Simulation summary

Within DFT (PBE), AsSbO4 (Pnna) (remark: without LO-TO splitting) is found to have a highest-frequency Γ mode without LO–TO splitting of 780 cm^-1.